## low-density amorphous structure of InGaZnO4 at 5.24 grams per cubic centimetre, O atom (bonded to 1 In, 1 Ga and 1 Zn; 2.74 Å from the defect) at interstitial H (charge +1; as a hydroxyl; nearest metals Zn at 2.4 Å, In at 2.5 Å, In at 2.7 Å, In at 2.7 Å and Zn at 3.6 Å)
LAK on r2SCAN geometries results
remark: such values missed their lab check; a learned potential made the glass
NQCC C_Q for ¹⁷O: 4.91 MHz